Computed values

cubic HgIn2O4 in Fd-3m, carriers: holes / HSE06 with spin-orbit coupling where it matters, at 300 K / hole density-of-states effective mass (HSE06): 11.60 m_e
orthorhombic CaIn2Se4 in Cccm / HSE06 with spin-orbit coupling where it matters, at 300 K / hole density-of-states effective mass (HSE06): 1.10 m_e
wurtzite GaN in P63mc / HSE06 with spin-orbit coupling where it matters, at 300 K / hole density-of-states effective mass (HSE06): 2.07 m_e
orthorhombic Tl3VO4 in Imm2 / HSE06 with spin-orbit coupling where it matters, at 300 K / hole density-of-states effective mass (HSE06): 1.55 m_e
ZrNF in P21/m / HSE06 with spin-orbit coupling where it matters, at 300 K / hole density-of-states effective mass (HSE06): 1.23 m_e
tetragonal MgAs2 in I4_122 / HSE06 with spin-orbit coupling where it matters, at 300 K / hole density-of-states effective mass (HSE06): 0.43 m_e
chalcopyrite-type ZnGeP2 / HSE06 hybrid DFT / hole density-of-states effective mass (HSE06): 0.49 m_e / electron density-of-states effective mass (HSE06): 1.00 m_e / valence-band N_v*K* at the HSE06 level: 1.2 / minimum effective mass of holes over all directions at the HSE06 level: 0.39 m_e / HSE06 hole effective mass along the heaviest direction: 0.45 m_e / minimum same-k energy spacing between the topmost valence band and the next near the valence band maximum in HSE06: 0.02 eV
SrSnSe2 in R-3m / HSE06 hybrid DFT / hole density-of-states effective mass (HSE06): 0.34 m_e / electron density-of-states effective mass (HSE06): 0.28 m_e / valence-band N_v*K* at the HSE06 level: 0.9 / minimum effective mass of holes over all directions at the HSE06 level: 0.33 m_e / HSE06 hole effective mass along the heaviest direction: 0.40 m_e / minimum same-k energy spacing between the topmost valence band and the next near the valence band maximum in HSE06: 1.24 eV
ZrO2 in P42/nmc, carriers: holes / HSE06 with spin-orbit coupling where it matters, at 300 K / hole density-of-states effective mass (HSE06): 8.42 m_e
Mg2SnAs2 in P-3m1, carriers: holes / HSE06 with spin-orbit coupling where it matters, at 300 K / hole density-of-states effective mass (HSE06): 0.17 m_e
tetragonal LiLaCu2O4 in I4/mmm / HSE06 hybrid DFT (remark: without spin-orbit coupling) / hole density-of-states effective mass (HSE06): 4.54 m_e / valence-band N_v*K* at the HSE06 level: 17.8 / minimum effective mass of holes over all directions at the HSE06 level: 0.44 m_e / minimum same-k energy spacing between the topmost valence band and the next near the valence band maximum in HSE06: 0.61 eV / assured valence-band Fermi surface complexity factor N_v*K* from HSE06: 17.8 / assured hole density-of-states effective mass (HSE06): 4.54 m_e
Ge4Te3Se in P2/c / HSE06 with spin-orbit coupling where it matters, at 300 K / hole density-of-states effective mass (HSE06): 0.20 m_e / electron density-of-states effective mass (HSE06): 0.57 m_e
triclinic CuZn3InS5 in P1 / HSE06 with spin-orbit coupling where it matters, at 300 K / hole density-of-states effective mass (HSE06): 1.43 m_e
triclinic HgVO3 in P-1, carriers: holes / HSE06 with spin-orbit coupling where it matters, at 300 K / hole density-of-states effective mass (HSE06): 2.09 m_e
NaCl-type LaN / HSE06 with spin-orbit coupling where it matters, at 300 K / hole density-of-states effective mass (HSE06): 1.30 m_e
rhombohedral InS in R3m / HSE06 with spin-orbit coupling where it matters, at 300 K / hole density-of-states effective mass (HSE06): 1.17 m_e
Sr6PbFe4O10Br4Cl2 in P-4m2, carriers: holes / HSE06 with spin-orbit coupling where it matters, at 300 K (remark: without spin-orbit coupling) / hole density-of-states effective mass (HSE06): 0.77 m_e